First-principles data

Calculations on a neutral titanium vacancy in tetragonal WTi₂Si₂ (P4/mbm) (30 atoms per supercell, pure elements as reference) with SevenNet-0 (machine-learned potential) yield a defect formation enthalpy ΔH_f of 2.72 eV.
Calculations on a neutral Te vacancy (site 6 of 7) in Ge2Sb4SeTe7 (Pm) (28-atom cell, from the pure elements) with DFT-LDA (remark: doubtful: it includes the strain energy of another functional's geometry) yield a defect formation enthalpy ΔH_f of 2.03 eV.
With DFT (r2SCAN), we obtain for a neutral indium-on-calcium antisite (14-fold site) in orthorhombic Ga₂InCa₅ (Fmmm) (32 atoms per supercell, pure elements as reference) a defect formation enthalpy ΔH_f of -0.22 eV.
Calculations on a neutral Ta vacancy (site 5 of 7) in Ta13Mo3 (Amm2) (32-atom cell, Ta-rich) with r2SCAN+SOC (remark: doubtful: it includes the strain energy of another functional's geometry) yield a defect formation enthalpy ΔH_f of 3.68 eV.
With DFT (PBEsol), we obtain for a neutral In vacancy (next to 4 Sb) in In3Al3PSb5 (P3m1) (36-atom cell, from the pure elements) (remark: doubtful: it includes the strain energy of another functional's geometry) a defect formation enthalpy ΔH_f of 1.73 eV.
With hybrid DFT (HSE06), we obtain for a neutral titanium vacancy (site 3 of 3) in trigonal NbTi₃Cr₂N₆ (P3m1) (48 atoms per supercell, pure elements as reference) (remark: doubtful: it includes the strain energy of another functional's geometry) a defect formation enthalpy ΔH_f of 3.11 eV.
With DFT (r2SCAN), we obtain for a neutral cobalt vacancy in cubic Co₄IrNb (F4̄3m) (24 atoms per supercell, pure elements as reference) a defect formation enthalpy ΔH_f of 1.34 eV.
Calculations on a neutral zinc-on-yttrium antisite (14-fold site) in tetragonal Zn₂RhY₃ (P4/mmm) (24 atoms per supercell, pure elements as reference) with SCAN (remark: doubtful: it includes the strain energy of another functional's geometry) yield a defect formation enthalpy ΔH_f of 1.54 eV.
Calculations on a neutral phosphorus vacancy (site 1 of 3) in monoclinic Ga₃In₂P₅ (C2) (30 atoms per supercell, pure elements as reference) with hybrid DFT (HSE06) (remark: doubtful: it includes the strain energy of another functional's geometry) yield a defect formation enthalpy ΔH_f of 3.39 eV.
With vdW-DF-C09, we obtain for a neutral P vacancy (site 2 of 4) in InGaPAs (R3m) (48-atom cell, from the pure elements) (remark: doubtful: it includes the strain energy of another functional's geometry) a defect formation enthalpy ΔH_f of 1.95 eV.
With DFT (PBEsol), we obtain for a neutral P-on-As antisite (site 3 of 4) in InGa5P2As4 (Pmm2) (24-atom cell, from the pure elements) a defect formation enthalpy ΔH_f of -0.14 eV.
With MACE-MPA-0 (machine-learned potential), we obtain for a neutral Zr vacancy (12-fold site) in Zr4PdAg (P4/mmm) (24-atom cell, from the pure elements) a defect formation enthalpy ΔH_f of 2.36 eV.
With AM05, we obtain for a neutral germanium-on-lead antisite in orthorhombic PbAg₂GeS₄ (Ama2) (32 atoms per supercell, pure elements as reference) (remark: doubtful: it includes the strain energy of another functional's geometry) a defect formation enthalpy ΔH_f of 0.95 eV.
Calculations on a neutral Ni-on-Ta antisite in TaCo2Ni (P4/mmm) (32-atom cell, from the pure elements) with DFT (r2SCAN) yield a defect formation enthalpy ΔH_f of 1.71 eV.
With DFT (PBEsol), we obtain for a neutral nickel vacancy (next to 1 Ca and 11 Ni) in tetragonal Ni₈Ca (I4/mmm) (Ca-rich limit, 27-atom supercell) a defect formation enthalpy ΔH_f of 1.16 eV.
With PET-OMat-S (machine-learned potential), we obtain for a neutral Cd vacancy (site 3 of 4) in PbCd7S8 (Amm2) (32-atom cell, from the pure elements) a defect formation enthalpy ΔH_f of 2.59 eV.
With DFT-LDA, we obtain for a neutral native sulfur interstitial in trigonal MoZrS₄ (P3̄m1) (48 atoms per supercell, pure elements as reference) (remark: doubtful: it includes the strain energy of another functional's geometry) a defect formation enthalpy ΔH_f of 0.54 eV.
Calculations on a neutral tellurium vacancy (site 3 of 9) in a sheet of Bi₂Sc₂Sb₂Te₉ (30 atoms per supercell, pure elements as reference) with DFT-LDA (remark: doubtful: it includes the strain energy of another functional's geometry) yield a defect formation enthalpy ΔH_f of 1.97 eV.
With DFT (r2SCAN), we obtain for a neutral silver vacancy in triclinic Hg₂AgI₅ (P1) (32 atoms per supercell, pure elements as reference) (remark: doubtful: it includes the strain energy of another functional's geometry) a defect formation enthalpy ΔH_f of 1.15 eV.
Calculations on a neutral Fe-on-Si antisite in LaMnFeSi2 (I-4m2) (25-atom cell, from the pure elements) with hybrid DFT (HSE06) (remark: doubtful: it includes the strain energy of another functional's geometry) yield a defect formation enthalpy ΔH_f of 2.12 eV.
With DFT (PBEsol), we obtain for a neutral rhodium vacancy in tetragonal In₂RhIr (P4/mmm) (32 atoms per supercell, pure elements as reference) a defect formation enthalpy ΔH_f of 0.49 eV.
With PET-OMat-S (machine-learned potential), we obtain for a neutral carbon vacancy (next to 2 Mo, 1 Nb and 3 Ti) in rhombohedral Mo₃NbTi₄C₄ (R3m) (24 atoms per supercell, pure elements as reference) a defect formation enthalpy ΔH_f of 2.18 eV.
With PET-OMat-S (machine-learned potential), we obtain for a neutral silicon vacancy (next to 8 Mo and 2 Si) in monoclinic NiMo₉Si₆ (C2) (32 atoms per supercell, pure elements as reference) a defect formation enthalpy ΔH_f of 2.51 eV.
With DFT (PBEsol), we obtain for a neutral La vacancy in LaYBC2 (I4mm) (25-atom cell, from the pure elements) a defect formation enthalpy ΔH_f of 3.51 eV.
Calculations on a neutral Te vacancy (site 1 of 3) in TaW3S5Te3 (Pm) (24-atom cell, from the pure elements) with rVV10 yield a defect formation enthalpy ΔH_f of 2.16 eV.
Calculations on a neutral Al vacancy in Mg3ZnAl3Ge2 (P31m) (27-atom cell, from the pure elements) with DFT (r2SCAN) yield a defect formation enthalpy ΔH_f of 0.33 eV.
With PET-OMAD-S (machine-learned potential), we obtain for a neutral copper vacancy in rhombohedral copper disulphide (R3̄m) (Cu-rich limit, 24-atom supercell) a defect formation enthalpy ΔH_f of 0.84 eV.
Calculations on a neutral aluminum-on-sodium antisite in tetragonal Na₂H₄AlO₄Cl (P4/nmm) (48 atoms per supercell, pure elements as reference) with hybrid DFT (HSE06) (remark: doubtful: it includes the strain energy of another functional's geometry) yield a defect formation enthalpy ΔH_f of 5.44 eV.
Calculations on a neutral molybdenum-on-palladium antisite in tetragonal Pd₄Mo (I4/m) (Mo-rich limit, 30-atom supercell) with DFT (r2SCAN) yield a defect formation enthalpy ΔH_f of 0.48 eV.
With DFT (r2SCAN), we obtain for a neutral strontium vacancy (site 2 of 2) in trigonal Sr₂Ag₂PBi (P3m1) (24 atoms per supercell, pure elements as reference) a defect formation enthalpy ΔH_f of 3.01 eV.
Calculations on a neutral native iodine interstitial in tetragonal Ag₃LiI₄ (I4̄2m) (32 atoms per supercell, pure elements as reference) with PET-MAD-S 1.6 (machine-learned potential) yield a defect formation enthalpy ΔH_f of 0.91 eV.
With DFT (r2SCAN), we obtain for a neutral carbon interstitial defect in rhombohedral Al₂Cu₃Ag₂ (R3m) (28 atoms per supercell, pure elements as reference) a defect formation enthalpy ΔH_f of 1.72 eV.